{"compound": "MgZnGeO₄", "space_group": "C2/m, No. 12", "method": "SCAN", "remark": "doubtful: it includes the strain energy of another functional's geometry", "formation enthalpy [eV atom⁻¹]": -2.10}